DFT-r2SCAN predicts that Pd diffusing interstitially in titanium disilicide (Fddd) (lattice constants ordered as a < b < c) has a magnetic moment of Pd at the transition state of 0.0 μ_B, a saddle-point relaxation volume of 24.7 Å³, a shortest Pd-Si interatomic distance at the saddle point of 2.22 Å and a shortest Pd-Ti interatomic distance at the saddle point of 2.53 Å. ωB97M-V//ωB97X-D3(BJ) predicts that the gas-phase dissociation SiMe(OSiH3)⁺ → Si(OSiH3) + CH3⁺ (remark: not checked against measurements) has an E_diss at 0 K of 5.05 eV. scalar-relativistic MP2 gives an isolated system of one neutral aluminum atom and one neutral strontium atom (b = 0 trajectory on the lowest electronic state found, as a function of relative translational energy) (remark: not checked against measurements) a minimum approach distance at an energy of 1000 eV of 0.505 Å and a minimum approach distance at an energy of 3000 eV of 0.3295 Å. PBEsol on rescaled r²SCAN geometries gives a free-standing 1.04 nm thick (100) film of RuAl (Pm-3m) (7 atomic layers, both faces Al-terminated, with 5.6 N atoms/nm² adsorbed in an ordered layer on the top face, 300 K, current along [011]) (remark: not checked against measurements) a ballistic conductance per unit width G/W of 7.69 G₀/nm, a Sharvin conductance per unit cross section GSh/A of 0.572 ×10¹⁵ S/m², a (G_bal/A)/(G_bal/A)_bulk of 0.417, a fraction of bulk conductivity at the same constant scattering time of 0.437 and a fraction of the adsorbate-free film's ballistic conductance along the same lattice direction of 0.732.